Calculated properties

The (001) surface of EuTe in Fm-3m (15.9 Å film) was studied in DFT (PBEsol) (remark: doubtful), where its density of states within about 0.2 eV of the Fermi energy equals 0.745 states/eV per atom and its spin polarisation in the vicinity of the Fermi level equals 84.11 %.

Within DFT (r2SCAN), the (010) facet of NbWMo in Fmm2, No. 42 (9.0 Å film) is found to have a density of states within about 0.2 eV of the Fermi energy of 0.698 states/eV per atom.

TiAu4 in I4/m, No. 87 was studied in DFT (r2SCAN) (remark: doubtful), where its density of states within about 0.2 eV of the Fermi energy equals 0.436 states/eV per atom.

Within DFT (PBEsol), the (001) facet of PdSn4 in Ccce, No. 68 (12.8 Å film) is found to have a density of states within about 0.2 eV of the Fermi energy of 0.471 states/eV per atom.